DFT results

1. transfer of the cyclic CH$_{2}$CHCHCHCHCH ligand from adsorbed Ru(cyclo[CH$_{2}$CHCHCHCHCH])(CO)$_{3}$ to the Ru(10$\bar{1}$1) surface, giving Ru(CO)$_{3}$* and cyclo[CH$_{2}$CHCHCHCHCH]*: harmonic transition-state theory on RPBE//rev-vdW-DF2 (remark: an adsorbate's ring lies on the surface, and has nearly left its metal; the barrier may be too low, as DFT didn't follow the whole path; the barrier may be far too high, as the path may not begin at the reactant's lowest pose) log10 k$_{fwd}$ (s⁻¹) at 200 °C 9.5, log10 k$_{fwd}$ (s⁻¹) at 300 °C 10.2, log10 k$_{fwd}$ (s⁻¹) at 400 °C 10.7
2. CH$_{2}$CCHCHCHCCH* → CHCCHCHCHCCH* + H* on Rh(100): harmonic transition-state theory on rev-vdW-DF2 (remark: this method missed its lab check on barriers) log10 k$_{fwd}$ (s⁻¹) at 200 °C 11.2, log10 k$_{fwd}$ (s⁻¹) at 300 °C 11.5, log10 k$_{fwd}$ (s⁻¹) at 400 °C 11.8, log10(k$_{rev}$/s⁻¹) at 300 °C, per site at unit coverages 6.9, log10 of the probability of reaction per surface impingement from the gas at 300 °C 0.0
3. surface dissociation step SiF$_{3}$CH$_{3}$* + * → SiF$_{2}$CH$_{3}$* + F* on Co/Si-terminated CoSi$_{2}$(110): harmonic transition-state theory on RPBE//rev-vdW-DF2 (remark: the reactant is unbound in this method, so this means little) log10 k$_{fwd}$ (s⁻¹) at 200 °C -2.9, log10 k$_{fwd}$ (s⁻¹) at 300 °C -0.3, log10 k$_{fwd}$ (s⁻¹) at 400 °C 1.5
4. reaction Mo(C$_{6}$H$_{6}$)* + O* → Mo* + cyclo[CH(O)CHCHCHCHCH]* on the molybdenum (110) surface: harmonic transition-state theory on r²SCAN+rVV10//rev-vdW-DF2 (remark: the same calculation in rev-vdW-DF2 missed its lab check on barriers; an adsorbate's ring lies on the surface, and has nearly left its metal; only an estimate, as no saddle converged) log10 of the forward rate constant in s⁻¹ at 200 °C, per site at unit coverages -9.1, log10 of the forward rate constant in s⁻¹ at 300 °C, per site at unit coverages -5.3, log10 of the forward rate constant in s⁻¹ at 400 °C, per site at unit coverages -2.6